AgCu2SnTe4 (I-42m) was studied in r²SCAN+rVV10, where its unscreened plasma energy of free electrons equals 2.99 eV, its lowest plasmon equals 14.45 eV, its sunlight absorbed by an opaque piece equals 67 %, its daylight through a 10 nm film equals 61 %, its width of hyperbolic range equals 0.00 eV and its mean interband ε2 from 800 to 2500 nm equals 8.2.

HgV4Cl8 (C2/m, #12) was studied in r²SCAN+U, where its hole mass (along b) equals 0.43 m_e.

MgMnHfS4 (Imma, #74) was studied in r2SCAN, where its nearest neighbours (Mg–S) equals 2.42 Å, its nearest neighbours (Hf–S) equals 2.53 Å and its nearest neighbours (Mn–S) equals 2.55 Å.

Within r²SCAN+rVV10, C22H28N2O6 (P-1, #2) is found to have a volume of 9 Å³ per atom.

La3NbO7 (Cmcm) was studied in HSE06, where its calculated least direct gap equals 4.46 eV and its calculated band gap with spin-orbit coupling equals 4.34 eV. In the lab, La3NbO7 (phase not stated) shows a band gap of 3.9 eV (powder).

Sc3Pd2Ga4 (C2/m) was studied in r2SCAN, where its reflectance (450 nm) equals 43 %, its reflectance (550 nm) equals 50 %, its reflectance (633 nm) equals 54 % and its reflectance (650 nm) equals 55 %.

Within r²SCAN+rVV10, Co(C10H8N2)(C2O4) (C2, #5) is found to have a formation energy of -0.3 eV per atom.

Within r2SCAN, YScRhZn (F-43m, #216) is found to have a wavelength (dip in reflectance) of 540 nm and a reflectance (dip in reflectance) of 34 %.

Within r²SCAN + SOC, Rb2Au2P2S6 (C2/m, #12) is found to have a r2SCAN gap with the coupling of 1.90 eV.

Within r²SCAN+rVV10, Sr3Pt4Sb4 (Immm) is found to have a colour CIELAB (L*) of 69, a colour CIELAB (a*) of -1, a colour CIELAB (b*) of 6 and a colour CIELAB (C*) of 6.

Within r²SCAN+rVV10, Hg4PaI5 (I4/m) is found to have an energy above hull of 131 meV/atom, a cohesive energy of 2.20 eV/atom, a density of 6.92 g/cm³ and a formation energy with spin-orbit coupling of -0.465 eV/atom.

Within HSE06, SiSe (Imma, #74) is found to have a calculated least direct gap of 0.72 eV, a calculated band gap with spin-orbit coupling of 0.72 eV and a calculated least direct gap with spin-orbit coupling of 0.72 eV.

Within r²SCAN+rVV10, C15H11Cl2NO2 (P-1, #2) is found to have a nearest neighbours (H–N) of 1.02 Å, a nearest neighbours (C–H) of 1.08 Å, a nearest neighbours (C–O) of 1.23 Å, a nearest neighbours (C–N) of 1.35 Å, a nearest neighbours (C–C) of 1.38 Å and a nearest neighbours (C–Cl) of 1.74 Å.

Within r2SCAN, La2Al3Sn (Pmm2, #25) is found to have a mean Bader basin volume (La) of 25.2 Å³, a mean Bader basin volume (Al) of 23.0 Å³ and a mean Bader basin volume (Sn) of 38.2 Å³.

RbTlGeOSe2 (C2/m, #12) was studied in HSE06, where its calculated band gap equals 2.7 eV.

MnTaS4 (C2/m, #12) was studied in r²SCAN+rVV10, where its mean Bader charge (Mn) equals 1.33 e, its mean Bader charge (Ta) equals 2.16 e and its mean Bader charge (S) equals -0.87 e.

Sr2LaZn2As4 (C2/m) was studied in r²SCAN+rVV10, where its bulk modulus equals 57 GPa.

Ba2Au15In2 (R-3m, #166) was studied in r2SCAN, where its absorption of a small sphere in water (400 to 700 nm) equals 25 μm²/μm³ and its absorption of a small sphere in water (700 to 1350 nm) equals 4.1 μm²/μm³.

Within r2SCAN, RbAlTi2O6 (C2/c, #15) is found to have a mean Bader charge (Rb) of 0.87 e, a mean Bader charge (Al) of 2.57 e, a mean Bader charge (Ti) of 2.30 e and a mean Bader charge (O) of -1.34 e.

Within HSE06, CsLiZnCl4 (P2_1/m, #11) is found to have a calculated band gap of 5.8 eV.

Pd3Sb (Pmmn) was studied in r2SCAN, where its electrons per atom (filled shells, Pd 4d) equals 9.4, its band centre from the Fermi level (filled shells, Pd 4d) equals -2.94 eV, its electrons per atom (filled shells, Sb 5s) equals 1.6, its band centre from the Fermi level (filled shells, Sb 5s) equals -10.26 eV, its electrons per atom (filled shells, Sb 5p) equals 3.2 and its band centre from the Fermi level (filled shells, Sb 5p) equals -4.62 eV.

Within r2SCAN, Ba5Ge2As (I4/mcm, #140) is found to have a log moment slope with log volume of -0.14 and a hydrostatic bulk modulus of 27.9 GPa.

Na2MnRh2S6 (C2/m, #12) was studied in r2SCAN, where its magnetic moment equals 0.0 μB per atom.

Within r2SCAN, CsRbTl2F4 (P2/m, #10) is found to have an electron effective mass of 0.49 electron masses.